Crystal; System; Theory; Remark; Result
clean Si(001)-2×1; band of the symmetric Ge-H stretch of GeH3 bonded to Si (one mode per cell) at the reacting site after the step GeH4(g) → GeH3* + H* (at the two atoms of one dimer (bare Si and bare Si)), 2.4 nm² cell; DFT (PBEsol); "not checked against measurements; the product may have lower forms"; IR intensity per cell from the dynamic dipole normal to the surface 23 km/mol
α-cristobalite SiO2(101) with 4.9 single silanols per nm²; band of the antisymmetric deformation of CH3 bonded to N (8 modes per cell) at the reacting site before the step O-Hf(C5H5)(NMe2)2* → O-HfH(C5H5)(NMe2)* + MeN=CH2 (earlier: HfCp(NMe2)3 binds at O-H and loses NMe2 as HNMe2), 1.6 nm² cell; DFT (PBEsol); "not checked against measurements; rough, from few k-points"; IR intensity per cell summed over both in-plane directions 90 km/mol